[r²SCAN] BiAs7Se12 [Pm] (remark: doubtful): hole mass (harmonic mean over directions) = 1.146 m_e
[SevenNet-0 (machine-learned potential)] Fe4CoAl2 [R-3m] (remark: without LO-TO splitting): highest zone-center phonon frequency = 340 cm⁻¹
[r2SCAN+D3(BJ)-ATM] RbTlS [P3m1], (11-20) surface, 10.7 Å film: surface energy = 0.32 J/m²
[r2SCAN+rVV10] TaNbN2 [Imm2]: hole mass (harmonic mean over directions) = 0.178 m_e